GGA-PBEsol predicts that IrRuGeSi (P4mm) (ε_biax = +1% in the (001) plane) has a density of states within about 0.2 eV of the Fermi energy of 0.543 states/eV per atom, an average Fermi velocity of 4.357 10⁵ m/s, a strain-induced change in total energy of 2.617 meV/atom and a half-trace of the in-plane stress tensor (compression negative) of 2.991 GPa.